Q: What does hybrid DFT (HSE06) give for Ni at a substitutional site (Ni_Si) in silicon-I (defect charge -1, spin magnetic moment 1 μB) (remark: rough, as its electronic state depends on the k-points)?
A: The smallest eigenvalue of the on-site force-constant matrix of Ni is 8.0 eV/Å², the middle eigenvalue of the on-site force-constant matrix of Ni is 10.0 eV/Å² and the Ni self-force constant along the stiffest principal axis is 15.9 eV/Å².